Relaxed structures from a DFT study of N at the coincidence interface of Cu(111) with Mo(110)

They can include metastable forms and reference structures, such as a clean host or a free molecule. Learned potentials proposed many of the starting structures, and made any amorphous part.

A periodic cell (Cu120Mo64N), relaxed in r2SCAN with the first 36 atoms held:
185
Lattice="0 8.7579 0 -12.641 0 0 0 0.8356 21.565" pbc="T T T"
Mo -6.315 2.21 18.606
Mo -3.156 2.21 18.606
Mo -12.635 2.297 18.583
Mo -9.477 2.297 18.583
Mo -7.895 4.444 18.608
Mo -4.735 4.381 18.596
Mo -1.576 4.444 18.608
Mo -11.056 4.502 18.569
Mo -6.315 6.589 18.606
Mo -3.156 6.589 18.606
Mo -12.635 6.676 18.583
Mo -9.477 6.676 18.583
Mo -7.895 8.823 18.608
Mo -4.735 8.76 18.596
Mo -1.576 8.823 18.608
Mo -11.056 8.881 18.569
Cu -12.337 0.943 20.82
Cu -9.775 0.943 20.82
Cu -4.735 1.408 20.832
Cu -11.056 3.079 20.787
Cu -12.337 5.322 20.82
Cu -9.775 5.322 20.82
Cu -4.735 5.787 20.832
Cu -11.056 7.458 20.787
Cu -7.267 1.236 20.907
Cu -2.204 1.236 20.907
Cu -8.517 3.266 20.888
Cu -0.954 3.266 20.888
Cu -6.01 3.55 20.863
Cu -3.46 3.55 20.863
Cu -7.267 5.615 20.907
Cu -2.204 5.615 20.907
Cu -8.517 7.645 20.888
Cu -0.954 7.645 20.888
Cu -6.01 7.929 20.863
Cu -3.46 7.929 20.863
Cu -12.325 1.75 1.339
Cu -9.783 1.751 1.341
Cu -11.054 3.925 1.322
Cu -12.325 6.13 1.341
Cu -9.784 6.13 1.342
Cu -11.054 8.304 1.324
Cu -7.235 1.855 1.399
Cu -4.734 1.906 1.388
Cu -2.233 1.854 1.399
Cu -8.507 3.988 1.373
Cu -0.961 3.988 1.372
Cu -5.98 4.083 1.396
Cu -3.489 4.083 1.396
Cu -7.236 6.234 1.4
Cu -2.232 6.233 1.4
Cu -4.734 6.285 1.39
Cu -8.507 8.366 1.374
Cu -0.96 8.366 1.373
Cu -5.981 8.461 1.399
Cu -3.488 8.46 1.399
Cu -11.053 1.071 3.388
Cu -8.517 1.099 3.421
Cu -0.948 1.098 3.422
Cu -12.319 3.266 3.394
Cu -9.787 3.268 3.393
Cu -11.053 5.448 3.388
Cu -8.519 5.479 3.424
Cu -0.946 5.478 3.426
Cu -12.319 7.646 3.398
Cu -9.788 7.647 3.397
Cu -5.987 1.139 3.47
Cu -3.478 1.138 3.471
Cu -7.25 3.316 3.45
Cu -4.732 3.335 3.468
Cu -2.215 3.314 3.451
Cu -5.989 5.519 3.469
Cu -3.475 5.519 3.47
Cu -7.251 7.692 3.456
Cu -4.732 7.712 3.477
Cu -2.213 7.691 3.457
Cu -11.048 2.549 5.448
Cu -12.308 0.361 5.455
Cu -9.789 0.36 5.456
Cu -7.255 0.401 5.511
Cu -2.2 0.403 5.511
Cu -8.522 2.568 5.474
Cu -5.986 2.612 5.529
Cu -3.469 2.613 5.528
Cu -0.933 2.57 5.472
Cu -12.306 4.738 5.458
Cu -9.79 4.737 5.459
Cu -7.259 4.783 5.513
Cu -4.727 4.811 5.538
Cu -2.196 4.784 5.513
Cu -11.048 6.921 5.451
Cu -8.527 6.946 5.484
Cu -0.929 6.947 5.483
Cu -5.991 6.988 5.542
Cu -3.463 6.989 5.541
Cu -4.727 0.426 5.551
Cu -12.298 1.81 7.504
Cu -9.795 1.809 7.505
Cu -11.046 3.983 7.544
Cu -8.541 4.024 7.534
Cu -0.911 4.024 7.536
Cu -12.294 6.17 7.523
Cu -9.797 6.169 7.523
Cu -11.046 8.343 7.521
Cu -8.535 8.409 7.531
Cu -0.916 8.409 7.532
Cu -7.256 1.896 7.55
Cu -4.727 1.945 7.617
Cu -2.197 1.897 7.551
Cu -5.994 4.127 7.587
Cu -3.46 4.127 7.589
Cu -7.273 6.274 7.576
Cu -4.726 6.324 7.619
Cu -2.179 6.275 7.578
Cu -5.999 8.496 7.61
Cu -3.453 8.497 7.612
Cu -8.517 1.138 9.549
Cu -0.935 1.14 9.549
Cu -11.047 0.961 9.561
Cu -12.305 3.177 9.636
Cu -9.786 3.177 9.634
Cu -7.256 3.443 9.609
Cu -2.192 3.444 9.61
Cu -8.521 5.464 9.595
Cu -0.928 5.465 9.598
Cu -12.332 7.538 9.596
Cu -9.76 7.539 9.595
Cu -6.001 1.366 9.696
Cu -3.447 1.368 9.696
Cu -4.723 3.613 9.709
Cu -11.045 5.339 9.675
Cu -6.011 5.753 9.688
Cu -3.436 5.753 9.688
Cu -7.275 7.836 9.656
Cu -2.174 7.837 9.659
Cu -4.723 7.974 9.718
Mo -4.727 2.2 11.948
Mo -11.046 2.259 11.937
Mo -7.839 2.267 11.891
Mo -1.61 2.266 11.891
Mo -6.279 4.379 11.934
Mo -3.171 4.382 11.933
Mo -12.602 4.476 11.888
Mo -9.487 4.474 11.886
Mo -4.723 6.541 11.943
Mo -7.822 6.551 11.902
Mo -1.627 6.553 11.903
Mo -11.044 6.708 11.941
Mo -9.092 8.8 11.859
Mo -0.355 8.802 11.858
Mo -6.21 8.762 11.95
Mo -3.238 8.768 11.952
N -11.045 8.895 11.963
Mo -9.451 2.273 14.12
Mo -0.007 2.273 14.119
Mo -7.886 4.424 14.141
Mo -1.571 4.426 14.139
Mo -11.049 4.462 14.107
Mo -9.451 6.629 14.131
Mo -0.005 6.629 14.13
Mo -11.047 8.848 14.073
Mo -6.305 2.222 14.158
Mo -3.153 2.222 14.16
Mo -4.728 4.396 14.17
Mo -6.302 6.589 14.162
Mo -3.154 6.589 14.162
Mo -7.876 8.804 14.158
Mo -4.729 8.775 14.181
Mo -1.58 8.804 14.157
Mo -11.051 2.273 16.347
Mo -11.05 6.668 16.349
Mo -7.891 2.248 16.385
Mo -4.728 2.215 16.399
Mo -1.568 2.249 16.384
Mo -6.315 4.412 16.395
Mo -3.143 4.412 16.395
Mo -12.626 4.459 16.365
Mo -9.475 4.458 16.365
Mo -7.892 6.623 16.385
Mo -4.73 6.589 16.4
Mo -1.567 6.624 16.386
Mo -12.63 8.84 16.377
Mo -9.469 8.84 16.377
Mo -6.31 8.79 16.404
Mo -3.15 8.791 16.406

A periodic cell (Cu120Mo64N), relaxed in r2SCAN with the first 36 atoms held:
185
Lattice="0 8.7579 0 -12.641 0 0 0 0.8356 21.565" pbc="T T T"
Mo -6.315 2.21 18.606
Mo -3.156 2.21 18.606
Mo -12.635 2.297 18.583
Mo -9.477 2.297 18.583
Mo -7.895 4.444 18.608
Mo -4.735 4.381 18.596
Mo -1.576 4.444 18.608
Mo -11.056 4.502 18.569
Mo -6.315 6.589 18.606
Mo -3.156 6.589 18.606
Mo -12.635 6.676 18.583
Mo -9.477 6.676 18.583
Mo -7.895 8.823 18.608
Mo -4.735 8.76 18.596
Mo -1.576 8.823 18.608
Mo -11.056 8.881 18.569
Cu -12.337 0.943 20.82
Cu -9.775 0.943 20.82
Cu -4.735 1.408 20.832
Cu -11.056 3.079 20.787
Cu -12.337 5.322 20.82
Cu -9.775 5.322 20.82
Cu -4.735 5.787 20.832
Cu -11.056 7.458 20.787
Cu -7.267 1.236 20.907
Cu -2.204 1.236 20.907
Cu -8.517 3.266 20.888
Cu -0.954 3.266 20.888
Cu -6.01 3.55 20.863
Cu -3.46 3.55 20.863
Cu -7.267 5.615 20.907
Cu -2.204 5.615 20.907
Cu -8.517 7.645 20.888
Cu -0.954 7.645 20.888
Cu -6.01 7.929 20.863
Cu -3.46 7.929 20.863
Cu -12.324 1.734 1.343
Cu -9.786 1.734 1.345
Cu -11.056 3.909 1.327
Cu -12.325 6.114 1.344
Cu -9.785 6.114 1.345
Cu -11.055 8.289 1.326
Cu -7.239 1.834 1.398
Cu -2.231 1.834 1.398
Cu -4.735 1.885 1.384
Cu -8.511 3.968 1.375
Cu -0.959 3.968 1.373
Cu -5.982 4.062 1.395
Cu -3.488 4.061 1.396
Cu -7.239 6.213 1.398
Cu -2.231 6.213 1.398
Cu -4.735 6.264 1.384
Cu -8.511 8.347 1.375
Cu -0.959 8.347 1.374
Cu -5.982 8.44 1.396
Cu -3.489 8.44 1.396
Cu -11.055 1.041 3.401
Cu -8.524 1.065 3.425
Cu -0.944 1.063 3.426
Cu -12.318 3.236 3.407
Cu -9.793 3.237 3.405
Cu -7.256 3.275 3.447
Cu -2.212 3.275 3.449
Cu -11.056 5.42 3.399
Cu -8.525 5.443 3.425
Cu -0.944 5.442 3.427
Cu -12.317 7.616 3.406
Cu -9.794 7.617 3.406
Cu -7.256 7.653 3.45
Cu -5.991 1.099 3.463
Cu -3.477 1.099 3.463
Cu -4.734 3.292 3.462
Cu -5.992 5.479 3.461
Cu -3.475 5.479 3.462
Cu -4.734 7.671 3.468
Cu -2.213 7.653 3.451
Cu -12.306 0.316 5.477
Cu -9.798 0.315 5.477
Cu -7.265 0.344 5.503
Cu -2.194 0.345 5.502
Cu -4.729 0.369 5.531
Cu -11.052 2.501 5.478
Cu -8.535 2.516 5.481
Cu -0.925 2.516 5.482
Cu -5.997 2.554 5.517
Cu -3.462 2.555 5.517
Cu -12.304 4.694 5.477
Cu -9.799 4.694 5.477
Cu -7.269 4.727 5.5
Cu -2.191 4.728 5.501
Cu -4.729 4.75 5.519
Cu -11.052 6.878 5.48
Cu -8.54 6.895 5.48
Cu -5.998 6.931 5.526
Cu -3.46 6.932 5.527
Cu -0.922 6.896 5.48
Cu -7.274 1.81 7.542
Cu -2.184 1.809 7.544
Cu -8.551 3.957 7.538
Cu -0.907 3.956 7.542
Cu -7.292 6.202 7.549
Cu -8.547 8.334 7.536
Cu -0.911 8.333 7.538
Cu -12.298 1.733 7.557
Cu -9.801 1.734 7.554
Cu -4.729 1.878 7.576
Cu -11.049 3.909 7.573
Cu -6.007 4.062 7.557
Cu -3.453 4.062 7.559
Cu -12.298 6.107 7.565
Cu -9.801 6.107 7.563
Cu -2.165 6.2 7.552
Cu -4.729 6.257 7.584
Cu -11.049 8.287 7.567
Cu -5.997 8.429 7.583
Cu -3.462 8.429 7.585
Cu -8.504 1.008 9.595
Cu -0.955 1.001 9.6
Cu -7.25 3.31 9.563
Cu -2.211 3.305 9.565
Cu -4.731 3.494 9.604
Cu -8.491 5.376 9.637
Cu -0.965 5.37 9.643
Cu -6.006 5.671 9.624
Cu -3.45 5.665 9.623
Cu -7.245 7.738 9.607
Cu -2.213 7.731 9.607
Cu -11.048 0.854 9.682
Cu -5.981 1.274 9.663
Cu -3.476 1.27 9.662
Cu -12.331 3.088 9.671
Cu -9.768 3.093 9.666
Cu -11.049 5.249 9.685
Cu -12.344 7.467 9.659
Cu -9.754 7.469 9.657
Cu -4.727 7.872 9.71
Mo -7.931 2.207 11.888
Mo -1.511 2.215 11.893
Mo -11.04 2.281 11.925
Mo -6.676 4.432 11.871
Mo -2.771 4.433 11.871
Mo -12.528 4.471 11.931
Mo -9.556 4.472 11.927
Mo -11.043 6.697 11.917
Mo -7.949 6.675 11.9
Mo -1.497 6.683 11.902
Mo -6.284 8.762 11.907
Mo -3.163 8.762 11.906
Mo -12.595 8.857 11.916
Mo -9.488 8.855 11.914
Mo -4.721 2.22 11.967
N -4.725 4.347 11.985
Mo -4.723 6.528 11.968
Mo -6.325 2.213 14.133
Mo -3.128 2.213 14.133
Mo -12.623 2.266 14.146
Mo -9.472 2.266 14.146
Mo -4.726 4.398 14.094
Mo -6.325 6.614 14.143
Mo -3.131 6.615 14.144
Mo -12.621 6.658 14.146
Mo -9.474 6.656 14.148
Mo -7.89 8.818 14.139
Mo -4.728 8.781 14.126
Mo -1.565 8.818 14.139
Mo -7.901 4.44 14.158
Mo -1.554 4.442 14.158
Mo -11.048 4.471 14.161
Mo -11.048 8.85 14.151
Mo -7.887 2.25 16.385
Mo -4.729 2.225 16.367
Mo -11.05 2.283 16.379
Mo -1.571 2.252 16.385
Mo -6.309 4.415 16.391
Mo -3.148 4.416 16.392
Mo -12.629 4.468 16.391
Mo -9.469 4.466 16.393
Mo -7.885 6.634 16.385
Mo -4.729 6.589 16.371
Mo -1.572 6.635 16.386
Mo -11.049 6.667 16.381
Mo -12.635 8.845 16.38
Mo -9.462 8.844 16.38
Mo -6.304 8.797 16.379
Mo -3.154 8.799 16.38

A periodic cell (Cu120Mo64N), relaxed in r2SCAN with the first 36 atoms held:
185
Lattice="0 8.7579 0 -12.641 0 0 0 0.8356 21.565" pbc="T T T"
Mo -6.315 2.21 18.606
Mo -3.156 2.21 18.606
Mo -12.635 2.297 18.583
Mo -9.477 2.297 18.583
Mo -7.895 4.444 18.608
Mo -4.735 4.381 18.596
Mo -1.576 4.444 18.608
Mo -11.056 4.502 18.569
Mo -6.315 6.589 18.606
Mo -3.156 6.589 18.606
Mo -12.635 6.676 18.583
Mo -9.477 6.676 18.583
Mo -7.895 8.823 18.608
Mo -4.735 8.76 18.596
Mo -1.576 8.823 18.608
Mo -11.056 8.881 18.569
Cu -12.337 0.943 20.82
Cu -9.775 0.943 20.82
Cu -4.735 1.408 20.832
Cu -11.056 3.079 20.787
Cu -12.337 5.322 20.82
Cu -9.775 5.322 20.82
Cu -4.735 5.787 20.832
Cu -11.056 7.458 20.787
Cu -7.267 1.236 20.907
Cu -2.204 1.236 20.907
Cu -8.517 3.266 20.888
Cu -0.954 3.266 20.888
Cu -6.01 3.55 20.863
Cu -3.46 3.55 20.863
Cu -7.267 5.615 20.907
Cu -2.204 5.615 20.907
Cu -8.517 7.645 20.888
Cu -0.954 7.645 20.888
Cu -6.01 7.929 20.863
Cu -3.46 7.929 20.863
Cu -12.323 1.743 1.341
Cu -9.786 1.743 1.342
Cu -11.055 3.917 1.327
Cu -12.325 6.122 1.341
Cu -9.784 6.122 1.342
Cu -11.055 8.296 1.326
Cu -7.239 1.844 1.396
Cu -2.23 1.844 1.395
Cu -4.735 1.895 1.382
Cu -8.51 3.979 1.372
Cu -0.959 3.979 1.371
Cu -5.982 4.07 1.394
Cu -3.488 4.07 1.394
Cu -7.238 6.222 1.398
Cu -2.232 6.222 1.397
Cu -4.735 6.271 1.383
Cu -8.51 8.357 1.372
Cu -5.982 8.449 1.392
Cu -3.488 8.449 1.392
Cu -0.959 8.357 1.372
Cu -11.055 1.058 3.396
Cu -8.525 1.083 3.42
Cu -0.944 1.083 3.421
Cu -12.319 3.254 3.401
Cu -9.79 3.254 3.4
Cu -7.257 3.294 3.446
Cu -2.21 3.294 3.447
Cu -11.054 5.439 3.392
Cu -8.522 5.46 3.424
Cu -0.945 5.459 3.425
Cu -12.319 7.632 3.402
Cu -9.79 7.633 3.402
Cu -7.254 7.671 3.445
Cu -2.213 7.67 3.446
Cu -5.992 1.117 3.453
Cu -3.475 1.117 3.454
Cu -4.733 3.311 3.463
Cu -5.99 5.492 3.462
Cu -3.477 5.492 3.464
Cu -4.733 7.686 3.458
Cu -12.306 0.341 5.468
Cu -9.796 0.341 5.469
Cu -7.268 0.372 5.492
Cu -4.729 0.392 5.507
Cu -2.19 0.373 5.492
Cu -11.051 2.527 5.462
Cu -8.535 2.543 5.481
Cu -0.924 2.544 5.48
Cu -5.999 2.576 5.511
Cu -3.458 2.577 5.511
Cu -12.304 4.721 5.467
Cu -9.797 4.721 5.466
Cu -7.263 4.747 5.508
Cu -2.194 4.748 5.507
Cu -4.728 4.768 5.538
Cu -11.051 6.907 5.466
Cu -8.531 6.92 5.48
Cu -0.928 6.92 5.48
Cu -5.995 6.952 5.516
Cu -3.462 6.952 5.516
Cu -12.288 1.767 7.544
Cu -9.81 1.768 7.542
Cu -7.293 1.857 7.541
Cu -2.163 1.854 7.542
Cu -8.553 3.996 7.536
Cu -0.902 3.995 7.538
Cu -12.293 6.148 7.543
Cu -9.805 6.148 7.54
Cu -8.552 8.37 7.532
Cu -0.905 8.369 7.535
Cu -6.011 8.46 7.546
Cu -3.448 8.457 7.547
Cu -4.729 1.905 7.555
Cu -11.049 3.945 7.552
Cu -6.005 4.069 7.585
Cu -3.451 4.068 7.586
Cu -7.278 6.226 7.551
Cu -2.177 6.224 7.553
Cu -4.729 6.27 7.588
Cu -11.049 8.325 7.558
Cu -0.93 1.048 9.607
Cu -8.529 1.057 9.602
Cu -6.069 1.356 9.586
Cu -3.387 1.351 9.583
Cu -12.315 3.119 9.649
Cu -9.782 3.126 9.644
Cu -7.284 3.407 9.628
Cu -2.172 3.397 9.625
Cu -8.527 5.436 9.599
Cu -0.93 5.426 9.605
Cu -9.781 7.503 9.649
Cu -2.17 7.749 9.593
Cu -7.29 7.757 9.594
Cu -4.729 7.815 9.59
Cu -11.048 0.884 9.694
Cu -4.726 3.59 9.697
Cu -11.049 5.269 9.676
Cu -6.022 5.691 9.664
Cu -3.432 5.686 9.661
Cu -12.321 7.499 9.655
N -4.724 0.627 10.819
Mo -7.898 2.227 11.921
Mo -1.542 2.234 11.922
Mo -11.04 2.302 11.919
Mo -6.312 4.386 11.923
Mo -3.129 4.392 11.92
Mo -12.61 4.465 11.905
Mo -9.47 4.462 11.902
Mo -4.72 6.469 11.943
Mo -7.881 6.62 11.899
Mo -1.557 6.628 11.901
Mo -11.04 6.664 11.917
Mo -12.63 8.835 11.915
Mo -9.448 8.828 11.914
Mo -6.317 8.756 11.939
Mo -3.126 8.758 11.942
Mo -4.719 2.285 12.015
Mo -12.625 2.267 14.131
Mo -9.468 2.264 14.13
Mo -7.888 4.432 14.138
Mo -1.565 4.435 14.137
Mo -11.046 4.466 14.132
Mo -12.625 6.641 14.13
Mo -9.469 6.638 14.131
Mo -6.312 6.601 14.143
Mo -3.142 6.6 14.142
Mo -11.047 8.844 14.127
Mo -6.315 2.22 14.157
Mo -3.136 2.221 14.158
Mo -4.726 4.415 14.181
Mo -7.899 8.806 14.155
Mo -4.727 8.778 14.168
Mo -1.556 8.808 14.155
Mo -4.728 2.215 16.392
Mo -11.049 2.283 16.366
Mo -7.891 2.253 16.389
Mo -1.564 2.255 16.39
Mo -6.31 4.417 16.388
Mo -3.147 4.418 16.388
Mo -12.63 4.464 16.37
Mo -9.468 4.463 16.371
Mo -7.889 6.625 16.383
Mo -4.728 6.599 16.391
Mo -1.568 6.625 16.385
Mo -11.049 6.665 16.369
Mo -12.63 8.843 16.371
Mo -9.466 8.841 16.371
Mo -6.315 8.793 16.392
Mo -3.142 8.793 16.394

A periodic cell (Cu120Mo64N), relaxed in r2SCAN with the first 36 atoms held:
185
Lattice="0 8.7579 0 -12.641 0 0 0 0.8356 21.565" pbc="T T T"
Mo -6.315 2.21 18.606
Mo -3.156 2.21 18.606
Mo -12.635 2.297 18.583
Mo -9.477 2.297 18.583
Mo -7.895 4.444 18.608
Mo -4.735 4.381 18.596
Mo -1.576 4.444 18.608
Mo -11.056 4.502 18.569
Mo -6.315 6.589 18.606
Mo -3.156 6.589 18.606
Mo -12.635 6.676 18.583
Mo -9.477 6.676 18.583
Mo -7.895 8.823 18.608
Mo -4.735 8.76 18.596
Mo -1.576 8.823 18.608
Mo -11.056 8.881 18.569
Cu -12.337 0.943 20.82
Cu -9.775 0.943 20.82
Cu -4.735 1.408 20.832
Cu -11.056 3.079 20.787
Cu -12.337 5.322 20.82
Cu -9.775 5.322 20.82
Cu -4.735 5.787 20.832
Cu -11.056 7.458 20.787
Cu -7.267 1.236 20.907
Cu -2.204 1.236 20.907
Cu -8.517 3.266 20.888
Cu -0.954 3.266 20.888
Cu -6.01 3.55 20.863
Cu -3.46 3.55 20.863
Cu -7.267 5.615 20.907
Cu -2.204 5.615 20.907
Cu -8.517 7.645 20.888
Cu -0.954 7.645 20.888
Cu -6.01 7.929 20.863
Cu -3.46 7.929 20.863
Cu -12.332 1.741 1.341
Cu -9.792 1.741 1.344
Cu -11.062 3.915 1.325
Cu -12.331 6.12 1.341
Cu -9.792 6.12 1.343
Cu -11.062 8.295 1.325
Cu -7.246 1.843 1.4
Cu -2.24 1.842 1.397
Cu -4.744 1.894 1.385
Cu -8.517 3.977 1.375
Cu -0.966 3.975 1.371
Cu -5.99 4.07 1.398
Cu -3.497 4.069 1.394
Cu -7.246 6.222 1.4
Cu -2.24 6.221 1.395
Cu -4.743 6.273 1.386
Cu -8.517 8.356 1.375
Cu -5.99 8.45 1.399
Cu -3.498 8.449 1.394
Cu -0.968 8.356 1.37
Cu -11.07 1.053 3.396
Cu -8.537 1.08 3.426
Cu -0.961 1.079 3.424
Cu -12.333 3.249 3.402
Cu -9.805 3.249 3.401
Cu -2.227 3.29 3.448
Cu -11.069 5.431 3.394
Cu -8.536 5.461 3.425
Cu -0.96 5.458 3.42
Cu -12.336 7.631 3.398
Cu -9.804 7.629 3.402
Cu -2.229 7.67 3.446
Cu -6.008 1.117 3.468
Cu -3.494 1.115 3.462
Cu -7.27 3.293 3.451
Cu -4.749 3.31 3.467
Cu -6.005 5.497 3.466
Cu -3.49 5.494 3.462
Cu -7.269 7.672 3.454
Cu -4.751 7.688 3.469
Cu -12.334 0.337 5.47
Cu -9.818 0.334 5.469
Cu -7.288 0.37 5.514
Cu -4.758 0.394 5.534
Cu -2.221 0.371 5.499
Cu -11.072 2.518 5.466
Cu -8.553 2.538 5.483
Cu -0.947 2.539 5.482
Cu -6.016 2.581 5.526
Cu -3.483 2.575 5.519
Cu -12.329 4.714 5.465
Cu -9.814 4.713 5.465
Cu -2.211 4.748 5.501
Cu -7.284 4.752 5.508
Cu -4.745 4.777 5.528
Cu -11.08 6.901 5.455
Cu -8.554 6.92 5.488
Cu -0.954 6.919 5.476
Cu -6.019 6.957 5.535
Cu -3.484 6.957 5.519
Cu -9.827 1.76 7.541
Cu -2.205 1.841 7.55
Cu -11.079 3.939 7.544
Cu -8.569 3.989 7.536
Cu -0.932 3.981 7.545
Cu -12.341 6.141 7.537
Cu -9.85 6.15 7.515
Cu -11.088 8.317 7.547
Cu -0.952 8.363 7.533
Cu -12.321 1.759 7.553
Cu -7.295 1.852 7.552
Cu -4.753 1.905 7.591
Cu -6.007 4.097 7.569
Cu -3.47 4.076 7.571
Cu -7.308 6.232 7.569
Cu -2.217 6.221 7.554
Cu -4.75 6.292 7.593
Cu -8.578 8.374 7.552
Cu -6.039 8.46 7.602
Cu -3.494 8.457 7.572
Cu -0.976 1.021 9.602
Cu -8.52 1.097 9.612
Cu -3.469 1.285 9.643
Cu -9.809 3.135 9.623
Cu -2.214 3.344 9.605
Cu -7.242 3.404 9.562
Cu -11.136 5.297 9.642
Cu -1.02 5.415 9.609
Cu -8.605 5.45 9.553
Cu -12.394 7.505 9.64
Cu -9.825 7.52 9.629
Cu -2.259 7.736 9.598
Cu -7.323 7.764 9.647
Cu -11.072 0.882 9.674
Cu -6.021 1.327 9.678
Cu -12.353 3.113 9.665
Cu -4.72 3.52 9.66
Cu -6.036 5.717 9.662
Cu -3.512 5.67 9.669
Cu -4.772 7.944 9.701
Mo -4.657 2.143 11.923
Mo -1.547 2.227 11.901
Mo -11.074 2.251 11.918
Mo -7.868 2.265 11.939
Mo -5.924 4.375 11.904
Mo -3.037 4.404 11.924
Mo -9.817 4.48 11.878
Mo -0.059 4.464 11.914
Mo -7.88 6.571 11.943
Mo -4.667 6.609 11.941
Mo -1.551 6.647 11.9
Mo -11.086 6.719 11.898
Mo -9.427 8.838 11.885
Mo -6.321 8.767 11.913
Mo -3.113 8.777 11.923
Mo -12.629 8.85 11.914
N -7.872 4.419 11.985
Mo -6.284 2.207 14.14
Mo -12.63 2.264 14.143
Mo -9.478 2.252 14.131
Mo -7.878 4.43 14.093
Mo -6.284 6.609 14.147
Mo -12.63 6.652 14.141
Mo -9.477 6.657 14.129
Mo -11.043 8.845 14.134
Mo -7.881 8.808 14.119
Mo -3.131 2.219 14.153
Mo -4.703 4.401 14.174
Mo -1.561 4.437 14.158
Mo -11.056 4.468 14.154
Mo -3.13 6.608 14.154
Mo -4.717 8.78 14.152
Mo -1.561 8.816 14.151
Mo -4.726 2.212 16.39
Mo -1.566 2.25 16.391
Mo -11.045 2.281 16.371
Mo -7.886 2.256 16.365
Mo -6.305 4.415 16.394
Mo -3.141 4.416 16.404
Mo -12.63 4.465 16.39
Mo -9.463 4.461 16.381
Mo -7.885 6.62 16.367
Mo -4.724 6.597 16.392
Mo -1.564 6.633 16.392
Mo -11.044 6.665 16.37
Mo -12.623 8.843 16.378
Mo -9.46 8.841 16.368
Mo -6.312 8.794 16.381
Mo -3.148 8.796 16.392
